[r²SCAN] amorphous In-Zn mixed oxide with a molar In-to-Zn ratio of 2:1, O atom (bonded to 3 In at 2.07 to 2.16 Å), undefected host, quenched structure no. 7 (remark: such values missed their lab check; a learned potential made the glass): electric quadrupole coupling constant C_Q of the O-17 nucleus = 3.43 MHz, EFG tensor asymmetry = 0.81
[HSE06 on r2SCAN geometries] In-Ga-Zn oxide (amorphous, 2:3:1 metal atomic ratio), O atom (bonded to 3 In and 1 Ga at 2.08 to 2.22 Å), undefected host, quenched structure no. 7 (remark: such values missed their lab check; a learned potential made the glass): electric quadrupole coupling constant C_Q of the O-17 nucleus = -1.95 MHz
[r²SCAN] amorphous In-Ga mixed oxide with a molar In-to-Ga ratio of 2:1, O atom (bonded to 2 In and 2 Ga at 1.86 to 2.39 Å), undefected host, quenched structure no. 4 (remark: such values missed their lab check; a learned potential made the glass): electric quadrupole coupling constant C_Q of the O-17 nucleus = -3.82 MHz, EFG tensor asymmetry = 0.80
[HSE06 on r2SCAN geometries] In-Ga-Zn oxide (amorphous, 1:2:1 metal atomic ratio), O atom (bonded to 3 Ga; 2.97 Å from the defect) at an O vacancy (charge +2; the missing O was bonded to 2 Ga and 1 Zn; nearest metals Ga at 2.5 Å, Zn at 2.7 Å, Ga at 2.7 Å, Ga at 2.9 Å and Ga at 3.1 Å) (remark: such values missed their lab check; a learned potential made the glass): electric quadrupole coupling constant C_Q of the O-17 nucleus = 6.39 MHz